{"compound": "hexagonal GaN", "space_group": "No. 186", "system": "N primary knock-on atom (PKA), B4 (wurtzite) structure, knock-on atom with 4 bonds to Ga, 192-atom box at 0 K, impulse tilted about 3° from one bond and directed towards its other end, 3° from aiming at a first neighbour, at 71° to the c axis, Ga atom at forward distance 1.9 Å and lateral offset 0.1 Å, one simulation with 29.7 eV initial kinetic energy", "method": "r2SCAN molecular dynamics", "residual Ga vacancy count": 0.00, "residual N vacancy count": 1, "final N_int + N_off-site + N_antisite": 2, "number of same-species replacements": 0.00, "final distance of the primary recoil atom from its original lattice site [Å]": 4.4}